DFT results

formula, symmetry, case, functional, remark, result
SrReF6, "R-3, No. 148", -, SevenNet-0+D3(BJ) (machine-learned potential), doubtful: it relaxed to a cell whose proportions differ from the given one's by over 8%; without LO-TO splitting, highest zone-center phonon 611 cm⁻¹
Ca2La4Pd3Pt3, "I4/mmm, No. 139", -, TM, -, density of states within about 0.4 eV of the Fermi level 0.593 states/eV per atom
GdVO4, "P4/nbm, No. 125", -3% uniaxial deformation along [110], HISS, -, calculated band gap 4.5 eV
Ba2LaTaSe6, R-3, -, PBEsol, -, elastic constant C44 6.23 GPa
Mg3PCl3, "Pm, No. 6", -, HSE06, doubtful, hole mass (harmonic mean over directions) 0.634 m_e
TaRhCu2, "I4/mmm, No. 139", -, r2SCAN, -, density 12.53 g/cm³; mean distance to the nearest neighbour 2.628 Å; lattice constant a 3.716 Å; lattice constant c 7.888 Å; mean distance from the Rh site to its 12 nearest neighbours 2.682 Å
CsGeTeS2, "P1, No. 1", -, PBEsol, doubtful, mean electronic relative permittivity 7.490; long-wavelength refractive index (mean over directions) 2.737
AgMgInSe3, "Cm, No. 8", -, AK13, doubtful, hole mass (harmonic mean over directions) 1.089 m_e
rutile HfO2, "P42/mnm, No. 136", -, r2SCAN, -, highest zone-centre vibration of the computed cell 801.2 cm⁻¹
Ba2CaB2Te2Se4, "P-1, No. 2", -, HLE16, -, hole mass (harmonic mean over directions) 0.756 m_e
CaCoMnGe2, "I-4m2, No. 119", -, LDA, -, density of states within about 0.2 eV of the Fermi level 0.686 states/eV per atom; spin polarisation near the Fermi level -40.50 %; largest spin moment on one atom 2.162 μB
HfNbV2C4, P2/m, on the lattice of HfNbTi2C4, r2SCAN, -, density of states within about 0.2 eV of the Fermi level 0.485 states/eV per atom
AgAuSn8, "C222, No. 21", (100) in-plane biaxial strain of +2%, HSE06, doubtful, density of states within about 0.2 eV of the Fermi level 0.403 states/eV per atom; energy relative to the unstrained cell 5.032 meV/atom
Rb2CaThO4, "P2/m, No. 10", -, MACE-MPA-0 (machine-learned potential), -, formation energy -2.8 eV per atom
Na2RuBr6, "Fm-3m, No. 225", -, LDA, -, magnetic moment 0.2 μB per atom
ScGa2Al2N5, "R3m, No. 160", (0001) in-plane biaxial strain of +1%, HSE12, -, lowest optical phonon at the zone centre (negative if imaginary) 72.13 cm⁻¹
WMoSn, "I4/mmm, No. 139", (001) in-plane biaxial strain of -1%, PBEsol, -, "density of states within about 0.2 eV of the Fermi level 0.333 states/eV per atom; energy relative to the unstrained cell 3.791 meV/atom; mean in-plane stress, positive in tension -3.393 GPa"
Cs2CaMgAs2, "P-4m2, No. 115", -, PBEsol, -, volume 33 Å³ per atom
GaAlN2, "P4/mmm, No. 123", (100) in-plane biaxial strain of +2%, PBEsol, -, "energy relative to the unstrained cell 12.31 meV/atom; mean in-plane stress, positive in tension 11.29 GPa"
Sc6TaSbO2, Fm-3m, on the lattice of Sc6TaNbO2, PBEsol, -, lowest optical phonon at the zone centre (negative if imaginary) 76.32 cm⁻¹
Pb2TeBrCl, "C2/m, No. 12", -, r2SCAN+rVV10, -, calculated band gap 2.1 eV
Ga2Al3N3P2, R3m, -, SevenNet-0 (machine-learned potential), -, volume 14 Å³ per atom
FeMn4, I4/m, at 8 GPa, r2SCAN, -, volume 12 Å³ per atom
Cs2SrSnCl6, "Fm-3m, No. 225", -, PET-MAD-S 1.6 (machine-learned potential), without LO-TO splitting, highest zone-center phonon 262 cm⁻¹